Simulation summary

Y8CoAg2 [C2/m, monoclinic] / DFT (r2SCAN) / electronic DOS in a window of about ±0.4 eV centered on the Fermi energy 0.871 states/eV per atom
Cu3SbS4 [Pmn21] / MS-PBEl / electronic DOS in a window of about ±0.4 eV centered on the Fermi energy 0.212 states/eV per atom